r²SCAN + SOC predicts that MgVP2O7 [P-1] has a local orbital moment on V with [0.20 1 −0.75] as the spin quantisation axis of -0.030 Bohr magnetons and a local orbital moment on V with [1 0.12 0.55] as the spin quantisation axis of -0.029 Bohr magnetons.
r²SCAN + SOC predicts that monoclinic Tl₂ReI₂Br₄ [C2/m, #12] has a local orbital moment on Re with [0.36 0.01 1] as the spin quantisation axis of -0.007 Bohr magnetons and a local orbital moment on Re with [1 −0.07 0.45] as the spin quantisation axis of -0.007 Bohr magnetons.
r²SCAN + SOC predicts that tetragonal Mn₂Pd₉Cu [P4/mmm, #123] has an orbital moment per Mn atom (M ∥ c) of 0.013 Bohr magnetons and an orbital contribution to the Mn magnetic moment with spins oriented along the a axis of 0.014 Bohr magnetons.
r²SCAN + SOC predicts that monoclinic W₂Fe₃Pt₄ [C2/m, #12] has a local orbital moment on W with [1 0 −0.70] as the spin quantisation axis of 0.031 Bohr magnetons and an orbital magnetic moment of tungsten with spins along [304] of -0.006 Bohr magnetons.